Within DFT (r2SCAN), VRuLa₂O₆(112̄) (P2₁/c) is found to have an E_surf of 1.31 J/m². Within the study of doping limits (r2SCAN+rVV10, against HSE06's band edges), alpha-stannous sulfide is found to have a p-type Fermi level limit above Ev of -0.39 eV and an n-type Fermi-level limit below EC of -0.01 eV. Ca4Sc7HfZr4AsS23 (P1) was studied in DFT (r2SCAN), where its shear modulus μ equals 32 GPa and its Young's modulus equals 79 GPa. Al₄Au₃Pt(101̄1) (R3) was studied in DFT (r2SCAN), where its E_surf equals 0.70 J/m².